Crystal, Space group, System, Functional, Remark, Result
SbP (antimony monophosphide), P-3m1, -, DFT (LDA), doubtful: it relaxed to a cell whose proportions differ from the given one's by over 8%, electronic DOS in a window of about ±0.4 eV centered on the Fermi energy 0.210 states/eV per atom
Hf4SnPbAs6, I-42m, -, rMS-RPBEl, -, electronic DOS in a window of about ±0.4 eV centered on the Fermi energy 0.395 states/eV per atom
Zr6CN5, R32, on the lattice of Nb6CN5, DFT-r2SCAN, -, electronic DOS in a window of about ±0.4 eV centered on the Fermi energy 0.499 states/eV per atom
Zn6Pd3Ti2Zr, Imm2, -, N12, -, electronic DOS in a window of about ±0.4 eV centered on the Fermi energy 0.496 states/eV per atom; enthalpy of mixing ΔH_mix from the F-43m end members TiPdZn2 and ZrPdZn2 0.841 meV/atom
SnCdCu2SeSTe2, Cm, -, DFT-r2SCAN, -, electronic DOS in a window of about ±0.4 eV centered on the Fermi energy 0.106 states/eV per atom; frequency of the highest optical mode at Γ in the computed cell 289.6 cm^-1; enthalpy of mixing ΔH_mix from the Fmm2 end members Cu2CdSnSe2Te2 and Cu2CdSnS2Te2 -1.725 meV/atom
ZrClBr2, Ama2, -, r2SCAN+D3(BJ), -, electronic DOS in a window of about ±0.4 eV centered on the Fermi energy 0.540 states/eV per atom; frequency of the highest optical mode at Γ in the computed cell 306.9 cm^-1
Ca6La3SrBa2, I4mm, +3% biaxial strain in the (110) plane, vdW-DF3-opt1, -, electronic DOS in a window of about ±0.4 eV centered on the Fermi energy 1.492 states/eV per atom; E_strained − E_unstrained 5.063 meV/atom; mean biaxial stress (tension positive) 0.682 GPa
YGe2, P21/m, -, DFT-PBEsol, doubtful, electronic DOS in a window of about ±0.4 eV centered on the Fermi energy 0.417 states/eV per atom
Nb2Sc5O12, C2/m, -1% biaxial strain in the (100) plane, DFT-HSE06, -, electronic DOS in a window of about ±0.4 eV centered on the Fermi energy 0.046 states/eV per atom; E_strained − E_unstrained 1.956 meV/atom; mean biaxial stress (tension positive) -2.816 GPa
Bi2Sc6PS3, C2/m, -, WC, -, electronic DOS in a window of about ±0.4 eV centered on the Fermi energy 0.454 states/eV per atom
In3N2, C2/m, -, HSE06+D3(BJ), -, electronic DOS in a window of about ±0.4 eV centered on the Fermi energy 0.092 states/eV per atom
CrFe2Pd2, Fmmm, -, rMS-RPBEl, doubtful, electronic DOS in a window of about ±0.4 eV centered on the Fermi energy 0.786 states/eV per atom; degree of spin polarisation around E_F -31.01 %; maximum local spin moment 3.018 μ_B
Pd3NiCo4Si4, I-42m, -, DFT-r2SCAN, -, electronic DOS in a window of about ±0.4 eV centered on the Fermi energy 0.535 states/eV per atom; degree of spin polarisation around E_F -36.83 %; maximum local spin moment 1.406 μ_B
MoZrTe4, Pmmn, -, rVV10, -, electronic DOS in a window of about ±0.4 eV centered on the Fermi energy 0.757 states/eV per atom
In4Zn2Ti5Zr, I4mm, -, r2SCAN+SOC, -, electronic DOS in a window of about ±0.4 eV centered on the Fermi energy 0.827 states/eV per atom; enthalpy of mixing ΔH_mix from the P4/mmm end members Zr3ZnIn2 and Ti3ZnIn2 6.121 meV/atom
InBi, F-43m, -, DFT (LDA), -, electronic DOS in a window of about ±0.4 eV centered on the Fermi energy 0.123 states/eV per atom; frequency of the highest optical mode at Γ in the computed cell 149.9 cm^-1
Ba2Mn4PbGe3, Amm2, -, DFT-PBEsol, -, electronic DOS in a window of about ±0.4 eV centered on the Fermi energy 0.641 states/eV per atom; degree of spin polarisation around E_F -25.25 %; polycrystalline shear modulus in the Voigt-Reuss-Hill approximation 30.51 GPa; Hill-averaged Young's modulus 77.48 GPa; frequency of the highest optical mode at Γ in the computed cell 283.2 cm^-1; maximum local spin moment 2.207 μ_B
Ga2ZnInBa, F222, -, DFT-HSE06, -, electronic DOS in a window of about ±0.4 eV centered on the Fermi energy 0.267 states/eV per atom; frequency of the highest optical mode at Γ in the computed cell 202.8 cm^-1
Ge3As4, Fd-3m, -, DFT-PBEsol, -, electronic DOS in a window of about ±0.4 eV centered on the Fermi energy 0.539 states/eV per atom; frequency of the highest optical mode at Γ in the computed cell 221.0 cm^-1
SnHgS2, P4/mmm, -, DFT-PBEsol, -, electronic DOS in a window of about ±0.4 eV centered on the Fermi energy 0.246 states/eV per atom
GaLuY3B3, Cm, -, LAK, -, electronic DOS in a window of about ±0.4 eV centered on the Fermi energy 0.572 states/eV per atom
NiPtNb2, Cmmm, -, DFT-PBEsol, -, electronic DOS in a window of about ±0.4 eV centered on the Fermi energy 0.713 states/eV per atom
Pt7PdSi4, I-42m, -, DFT-r2SCAN, -, electronic DOS in a window of about ±0.4 eV centered on the Fermi energy 0.265 states/eV per atom; frequency of the highest optical mode at Γ in the computed cell 431.6 cm^-1; enthalpy of mixing ΔH_mix from the I4/mmm end members Pt2Si and Pd2Si -5.819 meV/atom
InRu2Nb, I4/mmm, -, DFT-PBEsol, -, electronic DOS in a window of about ±0.4 eV centered on the Fermi energy 0.241 states/eV per atom; frequency of the highest optical mode at Γ in the computed cell 236.7 cm^-1
AuPtCoMn, Pmmm, -, DFT-r2SCAN, not the ground state, electronic DOS in a window of about ±0.4 eV centered on the Fermi energy 0.412 states/eV per atom; frequency of the highest optical mode at Γ in the computed cell 235.9 cm^-1; maximum local spin moment 4.250 μ_B
Au9Nb2Ti, P-3m1, -, DFT-PBEsol, doubtful: two programs disagree under PBEsol, electronic DOS in a window of about ±0.4 eV centered on the Fermi energy 1.250 states/eV per atom; maximum local spin moment 1.360 μ_B
AuIr2Ta, Immm, -, GAM, -, electronic DOS in a window of about ±0.4 eV centered on the Fermi energy 0.670 states/eV per atom
CuSrBaO2Se, I4/mmm, -, optB88-vdW, -, electronic DOS in a window of about ±0.4 eV centered on the Fermi energy 0.361 states/eV per atom
ZnSi, Pnma, on the lattice of MgSi, DFT-PBEsol, -, electronic DOS in a window of about ±0.4 eV centered on the Fermi energy 0.300 states/eV per atom
CrFe2Ir9, P-3m1, -, DFT-PBEsol, doubtful: two programs disagree under PBEsol, electronic DOS in a window of about ±0.4 eV centered on the Fermi energy 1.096 states/eV per atom; enthalpy of mixing ΔH_mix from the Pm-3m end members FeIr3 and CrIr3 1.781 meV/atom
WLuO4, P2/c, at 15 GPa, DFT-HSE06, "doubtful: the run may have ended in a false, metastable or unconverged electronic or spin state", electronic DOS in a window of about ±0.4 eV centered on the Fermi energy 0.220 states/eV per atom
Al2Hf, P6/mmm, -, DFT-HSE06, -, electronic DOS in a window of about ±0.4 eV centered on the Fermi energy 0.395 states/eV per atom